Calculated properties

Crystal	Space group	Theory	G0W0 quasiparticle lifetime of electrons 2 eV above the Fermi level [fs]	G₀W₀ IMFP for 2 eV electrons [nm]	G₀W₀ IMFP for 5 eV electrons [nm]	τ_h at 2 eV (G₀W₀) [fs]	Hole IMFP at 2 eV (G0W0) [nm]
V₂MoOs	No. 225	G0W0 from r²SCAN	7.6	2.09	1.4	11.1	4.7
TiW₃	No. 71	G0W0 from r²SCAN	11.9	7.5	1.1	5.8	1.8